- Ba$_4$CrO$_8$Ta (space group Cmmm, no. 65): PBE+U average volume per atom 15.9 Å3/atom
- ordered Cd$_{0.25}$Zn$_{0.75}$O (space group Cm, no. 8): DFT (PBE) minimum first-shell distance around Zn 1.982 angstrom, maximum first-shell bond length around zinc 2.064 angstrom
- Zn2Hg2S3Se (space group Pmm2), +1.6% uniaxial strain along [100]: DFT (PBE) (remark: doubtful: the gap is so narrow that the bands may be inverted) average electron effective mass 0.04 m_e
- CdSe$_3$TeZn$_3$ (space group Pmm2, no. 25): DFT (PBE) hole effective mass (harmonic mean over directions) 0.177 m_e
- Li6SbBi (space group R-3m), -0.5% biaxial strain in the (0001) plane: SCAN hole effective mass (harmonic mean over directions) 0.226 m_e, mean biaxial stress (tension positive) -0.448 GPa
- GePd$_2$ (space group P6$_3$/mmc, no. 194), at 4.5 GPa: r2SCAN meta-GGA unit-cell edge length a 4.259 angstrom, unit-cell parameter c 5.570 angstrom, density 10.84 g/cm3, average nearest-neighbor distance ⟨d$_{NN}$⟩ 2.567 angstrom, mean first-shell distance at the Pd site 2.775 angstrom [observed: GePd2 (Fe2P type, P-62m) at ambient pressure: density 10.69 g/cm³ (X-ray density)]
- N$_2$TaV (space group Pmm2, no. 25), -3% uniaxial strain along [100]: DFT (PBE) average volume per atom 9.7 Å3/atom
- O$_4$SiTi (space group I4$_1$md, no. 109), -0.75% biaxial strain in the (100) plane: DFT (PBE) average volume per atom 9.2 Å3/atom
- ordered Ga$_{0.4}$Al$_{0.6}$N (space group I$\bar{4}$m2, no. 119), at 6 GPa: PW91 average electron effective mass 0.27 m_e
- CoGe$_3$Ni$_2$Si$_3$ (space group I$\bar{4}$m2, no. 119): PET-OMat-S (machine-learned potential) elastic modulus C$_{44}$ 37.49 GPa, ν$_{VRH}$ 0.380, longitudinal sound velocity v$_l$ (polycrystalline) 5.426 km/s, transverse sound velocity v$_t$ of the polycrystalline aggregate 2.391 km/s, Debye temperature from elastic constants 331.6 K
- BaF$_6$Pt (space group R$\bar{3}$, no. 148): HSE06@PBE theoretical smallest direct gap 4.801 eV
- TaReS4, sheet: DFT (PBEsol) average nearest-neighbor distance ⟨d$_{NN}$⟩ 2.390 angstrom, geometric thickness (center to center of the outermost atoms) 3.182 angstrom, unit-cell edge length a 3.168 angstrom, unit-cell parameter b 5.485 angstrom, ⟨d⟩ from the Ta site to its 6 NNs 2.435 angstrom